According to DFT-LDA, AlGaN<sub>3</sub>Y (space group No. 8) has an electron effective mass of 0.61 m_e.
According to vdW-DF-cx, Li substituting for Ni (site 1 of 6) in MnFe2Pt3Ni6 (space group Pmm2) (8.33% Li) has a density of states within about 0.4 eV of the Fermi energy of 0.837 states/eV per atom, a spin polarisation near the Fermi level of -26.00 %, a total spin magnetic moment of the cell of 27.5 μ_B and a maximum local spin moment of 3.454 μ_B.
According to PET-MAD-S 1.6 (machine-learned potential), the (110) surface of Ti2GeSi3 (space group C2221) (6.0 Å film) has a surface formation energy of 1.68 J m⁻².
According to PET-OMat-S (machine-learned potential), the (11-20) CHf<sub>2</sub>N surface (space group No. 166) (6.4 Å thick) has a surface formation energy of 2.85 J m⁻².
According to r2SCAN meta-GGA, CaI2 (space group Pnnm) has a lattice parameter a of 7.141 angstrom, a lattice constant b of 7.595 angstrom and a c of 4.621 angstrom.
According to r2SCAN meta-GGA, a bromine-on-sulfur substitution (Br<sub>S</sub>) (site 3 of 3) in NbS<sub>3</sub>SeW (space group No. 156) (x_Br = 16.7%) has a density of states within about 0.4 eV of the Fermi energy of 0.508 states/eV per atom.
At the WC level, the (0001) AlGaO<sub>3</sub> surface (space group No. 148) (4.5 Å thick) (remark: doubtful: it includes the strain energy of another functional's geometry) shows a surface formation energy of 1.27 J m⁻².
At the r2SCAN+rVV10 level, HfO<sub>3</sub>Sn (space group No. 148) shows a hole effective mass (harmonic mean over directions) of 0.535 m_e.
At the r2SCAN meta-GGA level, Ag<sub>2</sub>CuI<sub>4</sub>Na (space group No. 111) shows a mean atomic volume of 35.0 Å3/atom.
At the DFT (PBEsol) level, the (11-20) NiSeTe surface (space group No. 156) (9.3 Å thick) shows a mean nearest-neighbour distance of 2.364 angstrom, a geometric slab thickness excluding atomic radii of 7.566 angstrom and a separation of the closest pair of atoms of 2.283 angstrom.
According to r2SCAN meta-GGA, the (100) surface of GaAl2SbAs2 (space group I-4m2) (4.2 Å film) has a calculated energy gap of 1.50 eV.
According to r2SCAN meta-GGA, K<sub>2</sub>O<sub>3</sub>Si (space group No. 63) has a formation energy of -2.45 eV per atom. Experimentally, K2O3Si (phase not stated) has a formation enthalpy of -365.9 kcal/mol (298 K).
At the DFT (PBE) level, GeBi2SeTe3 (space group R3m) (remark: doubtful: it includes the strain energy of another functional's geometry) shows a formation energy of -0.23 eV per atom.
At the PBE+D3(BJ) level, the (0 1 0) As<sub>2</sub>Ga<sub>3</sub>Sb surface (space group No. 44) (12.5 Å thick) shows a calculated direct gap E<sub>g</sub>,dir of 0.539 eV.
At the DFT (PBE) level, the (0001) GeMn<sub>3</sub> surface (space group No. 194) (4.2 Å thick) shows a mean nearest-neighbour distance of 2.478 angstrom, a geometric slab thickness excluding atomic radii of 2.667 angstrom and a separation of the closest pair of atoms of 2.434 angstrom.
At the DFT (PBE) level, MgCdZn4O6 (space group R3) shows a mean atomic volume of 13.0 Å3/atom.
According to DFT-LDA, the (11-20) rhombohedral GeTe surface (8.5 Å thick) has a surface formation energy of 0.40 J m⁻².
At the optB88-vdW level, the (1 1 0) BiPPd<sub>2</sub>Sr surface (space group No. 107) (8.9 Å thick) (remark: doubtful: it includes the strain energy of another functional's geometry) shows a surface formation energy of 0.67 J m⁻².
According to DFT (PBE), the (11-20) N<sub>2</sub>NbZr surface (space group No. 187) (7.7 Å thick) has a mean nearest-neighbour distance of 2.129 angstrom, a geometric slab thickness excluding atomic radii of 6.166 angstrom and a separation of the closest pair of atoms of 2.021 angstrom.
According to PET-OMat-S (machine-learned potential), As<sub>2</sub>Ni<sub>4</sub>Ti (space group No. 136) has a bulk modulus K of 167 GPa.
According to WC, KSrNbPO6 (space group F-43m) has a density of states within about 0.4 eV of the Fermi energy of 0.370 states/eV per atom.
At the HSE06 hybrid DFT level, the (0 1 0) monoclinic BLaO<sub>3</sub> surface (7.7 Å thick) shows a calculated energy gap of 5.30 eV.
At the DFT (PBEsol) level, a lead-on-germanium substitution (Pb<sub>Ge</sub>) (next to 6 Co and 3 Ti) in Co<sub>3</sub>Ge<sub>2</sub>SiTi<sub>3</sub> (space group No. 143) (substituted fraction x = 1/6) shows an energy of substitution of 2.30 eV.
At the DFT-LDA level, a neutral interstitial carbon atom (C<sub>i</sub>) in CrSiTe<sub>3</sub> (space group No. 148) (supercell size: 30 atoms, reference: pure elements) (remark: doubtful: it includes the strain energy of another functional's geometry) shows an E<sub>form</sub> of 2.79 eV.